Computed values

When CuAgHgGeS3Te (P1) is calculated with rVV10 (remark: doubtful: it includes the strain energy of another functional's geometry), the ΔH_mix relative to Ag2HgGeS3Te (Cm) and Cu2HgGeS3Te (Cm) is -2.256 meV/atom.